Simulation summary

Compound	Space group	Case	Method	Remark	Surface binding energy per adsorbed O atom with respect to ½ O₂ (negative if favourable, not ZPE-corrected) [eV]
CoAl	Pm-3m, #221	freestanding 0.8-nm-thick (110)-oriented thin film, slab of 4 atomic layers, ordered O adlayer (8.9 atoms/nm²) on the top surface	RPBE on rescaled PBEsol geometries	not checked against measurements	-3.00